DFT results

one Cl atom on free-standing monolayer h-BN with a divacancy was studied in RPBE-D3(0) on r2SCAN+rVV10 geometries (remark: r2SCAN+rVV10 missed the one such barrier measured; bonds of the sheet break open; partly strain, at r2SCAN+rVV10's lattice constant), where its energy relative to the free atom (at the transition state for passing through) equals -2.75 eV, its energy relative to ½ Cl2 (at the transition state for passing through) equals -1.45 eV and its energy relative to an adatom on the pristine sheet (at the transition state for passing through) equals -2.13 eV.